compound & space group & method & result \\
\hline
Sc7O3N4 & R3 & DFT-r2SCAN & bulk modulus 202 GPa \\
Lu4Co6NiGa & R-3m & DFT-r2SCAN & density 10.78 g/cc; atomization energy per atom 4.73 eV per atom; density of states at the Fermi level 0.583 per eV per atom \\